Simulation summary

| Crystal | Case | Method | Remark | Passivation reaction energy (negative if exothermic) exchanging atoms with O2 molecules and grey As (Fermi level at mid-gap of In0.5Ga0.5As) [eV] |
|---|---|---|---|---|
| As dangling bond (backed by one Al, one Ga and one In) with O in place of the As near the interface of Al2O3 on As-terminated In0.5Ga0.5As(001) | at a depth of 1.1 Å in In₀.₅Ga₀.₅As, measured from interface 1 between its upper As-terminated (001) face and Al₂O₃ | hybrid DFT (HSE06) | one site in one model; not checked against measurements | -2.77 |